SevenNet-0 (machine-learned potential) run on Sn3Ge3Si4 in Imm2, No. 44, -0.75% [010] uniaxial strain finished: cell volume per atom = 25.2 Å3/atom